Calculated properties

Crystal; Space group; System; Method; Remark; Result
Hf₅ZrN₆; P6₃/mcm; (11-20) surface, slab: large; RPBE; -; RPBE ΔE_ads(*O) -2.406 eV
Fe₁₃Si₃; Pm-3m; (110) surface; RPBE; -; RPBE ΔE_ads(*O) -0.665 eV
TmTa₂Fe₉; R-3m; (0001) surface; RPBE; -; "RPBE ΔE_ads(*O) -1.58 eV; RPBE ΔE_ads(*C) 1.35 eV; difference in energy of adsorption (C minus O) at the GGA-RPBE level 2.93 eV"
Sr2CuIn3; Cm; (20-1) surface; RPBE; relaxed again to a volume 9% larger than its try's; RPBE ΔE_ads(*O) -0.71 eV
Ti₂TaSn; Cmcm; (110) surface; RPBE; -; RPBE ΔE_ads(*O) -2.645 eV
GdNi₂Ge₂; I4/mmm; (001) surface, slab: large; RPBE; -; RPBE ΔE_ads(*O) -1.186 eV
Cs₂Zn₃GeSb₄; C222; (010) surface; RPBE; relaxed again to a volume 10% larger than its try's; RPBE ΔE_ads(*O) 0.67 eV
ZrMoP; P-62m; (11-21) surface; RPBE; -; "RPBE ΔE_ads(*O) -2.01 eV; RPBE ΔE_ads(*S) -2.88 eV; difference in energy of adsorption (O minus S) at the GGA-RPBE level 0.87 eV"
LaCu₂Sn₂; P4/nmm; (112) surface; RPBE; -; "RPBE ΔE_ads(*O) -0.61 eV; CO adsorption energy using the revised PBE functional of Hammer, Hansen and Nørskov -0.83 eV; difference in adsorption energy (O minus CO) calculated with the RPBE functional 0.22 eV"
Pd₅B₂; C2/c; (100) surface; RPBE; -; RPBE ΔE_ads(*O) -0.31 eV
Hg₂SnSiAs₄; I-4; (110) surface; RPBE; relaxed again to a volume 9% larger than its try's; "RPBE ΔE_ads(*O) 0.14 eV; CO adsorption energy using the revised PBE functional of Hammer, Hansen and Nørskov -0.03 eV; difference in adsorption energy (O minus CO) calculated with the RPBE functional 0.17 eV"
CaAl₂Ge₂; P-3m1; (10-11) surface; RPBE; -; RPBE ΔE_ads(*O) -0.502 eV